Simulation summary

Task: estimate the DFT-r2SCAN result for Mg₄Bi₂AsPO₁₂ [Amm2, No. 38] (at 1.5 GPa).
Answer: ΔV/V0 -1.595 %

Task: estimate the MACE-MPA-0 (machine-learned potential) result for NaAlPb2O6 [R3] (remark: without LO-TO splitting).
Answer: maximum zone-center phonon frequency (no LO-TO splitting) 597 1/cm